Calculations on Hg1 Y1 (Pm-3m) with r2SCAN meta-GGA yield a compression modulus of 74 GPa.
With MACE-MPA-0 (machine-learned potential), we obtain for Hf2 Li1 O6 Y1 (P4/mmm) a compression modulus of 167 GPa.
Calculations on C1 Ge1 Sn2 (P-4m2) with PBE+D3(BJ) yield a compression modulus of 69 GPa.
Calculations on C1 O4 Si1 (F-43m) with SevenNet-0 (machine-learned potential) yield a compression modulus of 195 GPa.
With DFT (PBE), we obtain for HgMgS2 (P3m1) a compression modulus of 53 GPa.
Calculations on tungsten(IV) sulfide (Fd-3m) with DFT (PBEsol) yield a compression modulus of 89 GPa. Experiment gives WS2 (P63/mmc) a bulk modulus of 61 GPa.
Calculations on γ-copper monobromide (F-43m) with PBE+D3 yield a compression modulus of 53 GPa. In the lab, CuBr (F-43m) shows a bulk modulus of 38.7 GPa.
With GFN1-xTB (tight binding), we obtain for ordered Ge0.7Si0.3 (R3m) a compression modulus of 73 GPa.